Within r2SCAN with HSE06 band edges, largely disordered MgZn on amorphous Al2O3 (remark: a learned potential made the glass; doubtful) is found to have a hole Schottky barrier of 4.799 eV.